First-principles data

According to PBEsol, the (100) surface of Mg4Bi2N (I4/mmm) (6.5 Å film) has a surface energy of 0.75 J/m2.
At the PBEsol level, a (100)-oriented surface of VGeSb (P4/nmm, tetragonal) (slab thickness = 9.0 Å) shows a work function of 4.49 eV.
At the r2SCAN level, a (001) surface slab of PtNi₂ (~11 Å thick, outermost Ni replaced by Fe) shows a density of states within about 0.2 eV of the Fermi level of 0.976 states/eV per atom, a spin polarisation near the Fermi level of -77.83 % and a largest spin moment on one atom of 3.420 μB.
According to SOGGA, Ti2W2C3 (C2/m) has a density of states within about 0.2 eV of the Fermi level of 0.346 states/eV per atom.
At the r2SCAN level, SrMgZnGe₂ (I4̄m2, tetragonal) shows a volume of 21.7 Å³/atom.
According to r2SCAN, Sn substituting for Bi in BiGaO3 (Pmc21) (1 in 6) has a net spin moment of the cell of 1 μB and a largest spin moment on one atom of 0.179 μB.
At the r2SCAN level, a V_Ti (q = 0) center (site 2 of 2) in Ta₅Ti₃C₈ (C222, orthorhombic) (32-atom supercell, referenced to the pure elements) shows a formation energy of 5.92 eV.
At the r²SCAN+D3(BJ)-ATM level, a V_Ta (q = 0) center (6-fold site) in Ta₂W₂S₇Te (P1, triclinic) (24-atom supercell, referenced to the pure elements) (remark: doubtful: it includes the strain energy of another functional's geometry) shows a formation energy of 6.44 eV.
At the PBEsol level, the (111) surface of L12 CrPt3 (Pm-3m) (8.9 Å film) shows a surface energy of 2.11 J/m2.
At the LDA level, a Ca_Sr center (site 2 of 2) in Sr₂GeS₄ (P2₁/m, monoclinic) (substituted fraction x = 1/8) (remark: doubtful: it includes the strain energy of another functional's geometry) shows a substitution energy of 0.44 eV.
At the PBEsol level, a (112̄0)-oriented surface of PbSnPo₂ (R3̄m, rhombohedral) (slab thickness = 6.9 Å) shows a work function of 4.26 eV.
At the HSE06 level, a (0001)-oriented surface of Sr₂PtSn₆ (P3̄m1, trigonal) (slab thickness = 6.0 Å) (remark: doubtful: it includes the strain energy of another functional's geometry) shows a surface energy of 0.60 J/m2.
At the PBEsol level, BaSr₂LaIn₄ (I4/mmm, tetragonal) shows a formation energy of -0.46 eV/atom.
At the PBEsol level, a V_C (q = 0) center in cubic dititanium carbide (Ti-rich case, periodic cell with 24 atoms) shows a formation energy of 0.94 eV.
According to r²SCAN+D3(BJ), a 2D sheet of Mg₂Ga₂S₂Se₃ (P3̄m1, trigonal) (layer number N = 1) has an ionization potential of 5.13 eV.
At the OFR2 level, a neutral Mo vacancy in Mo3Ni (Pm-3n) (32-atom cell) shows a density of states within about 0.4 eV of the Fermi level of 1.087 states/eV per atom.
According to PBEsol+D3(BJ), a Heᵢ (q = 0) center in RbGeO₆I (P312, trigonal) (supercell of 27 atoms) has a calculated widest gap near the Fermi level of 2.984 eV and a calculated gap between filled and empty levels of 2.984 eV.
According to M05, a Cd_W center (site 2 of 2) in monoclinic tungstic oxide (P2₁/c, monoclinic) (substituted fraction x = 1/8) has a calculated widest gap near the Fermi level of 2.387 eV, a calculated gap between filled and empty levels of 2.387 eV, a net spin moment of the cell of 2 μB and a largest spin moment on one atom of 1.237 μB. As measured, undoped WO3 (P21/c) has a band gap of 2.7 eV (indirect).
According to PBEsol+DMFT, RhZn₂Al₆ (P6̄2m, hexagonal) has a largest lasting moment of a d shell in the paramagnet of 0.040 μB, a largest instantaneous moment of a d shell of 1.099 μB and a mass enhancement of the quasiparticles of 1.012.
According to LDA, Hf₂SiGe (P4/mmm, tetragonal) has a volume of 18.5 Å³/atom.
According to evGW0@r²SCAN, a Cd_Sr center in tetragonal strontium molybdate(VI) (substituted fraction x = 1/4) has a calculated widest gap near the Fermi level of 5.502 eV and a calculated gap between filled and empty levels of 5.502 eV.
According to r2SCAN, Ta₄FeZn (P4/mcc, tetragonal) has a lattice constant a of 6.192 Å and a lattice constant c of 5.055 Å.
According to HSE06, a neutral Nb vacancy (next to 1 Ga, 2 Nb and 3 Sn) in Nb10Ga3Sn3 (P1) (32-atom cell, from the pure elements) (remark: doubtful: it includes the strain energy of another functional's geometry) has a formation energy of 2.07 eV.
At the PBEsol level, a V_O (q = 0) center in strontium titanium oxide (SrTiO₃) (R3̄c, rhombohedral) (40-atom supercell, referenced to the pure elements) shows a formation energy of 5.36 eV.
At the HSE06 level, the (010) surface of CsKPt2O4 (Amm2) (7.6 Å film) (remark: doubtful: it includes the strain energy of another functional's geometry) shows a surface energy of 0.14 J/m2.
At the PBEsol level, a (101̄1)-oriented surface of Ta₃C₂ (R3̄c, rhombohedral) (slab thickness = 6.7 Å) shows a work function of 3.76 eV.
According to HSE06, a Ni_Rh center (12-fold site) in LaSc₂Rh₉ (C2/m, monoclinic) (substituted fraction x = 1/27) (remark: doubtful: it includes the strain energy of another functional's geometry) has a substitution energy of 0.17 eV.
According to PET-OMat-S (machine-learned potential), a V_Ge (q = 0) center (next to 4 Ni, 4 Pd and 1 Si) in PdNi₂Ge₂Si (P4mm, tetragonal) (24-atom supercell, referenced to the pure elements) has a formation energy of -0.25 eV.
According to HSE06+D3(BJ), a Rh_Zr center in 1T-zirconium(IV) telluride (P3̄m1, trigonal) (substituted fraction x = 1/9) (remark: doubtful: it includes the strain energy of another functional's geometry) has a substitution energy of 2.20 eV.
At the r²SCAN+D4 level, InAl₃P₂Sb₂ (Cmm2, orthorhombic) (remark: doubtful: it includes the strain energy of another functional's geometry) shows a formation energy of -0.35 eV/atom.
At the HSE12 level, the (110) surface of Zn2OSe (I-42d) (7.2 Å film) (remark: doubtful: it includes the strain energy of another functional's geometry) shows a surface energy of 0.50 J/m2.
According to PBEsol, a neutral As-on-Ir antisite (site 1 of 3) in La2Ir4CoAs3 (P-4m2) (30-atom cell, from the pure elements) has a formation energy of 1.27 eV.